First-principles data

At the GGA-PBEsol level, Zn3HgS3Se (Amm2) shows a CBM effective mass of 0.11 m₀.